Computed values

We ran r²SCAN on MnPd (P4/mmm) (+3% biaxial strain in the (001) plane, other dimensions held) (remark: not the ground state) and found that its net magnetic moment μ is 2.3 μB/atom.